Calculated properties

| Compound | Symmetry | Theory | E_f [eV/atom] |
|---|---|---|---|
| MnNi2In3 | P4/mmm, no. 123 | HSE06 | -0.13 |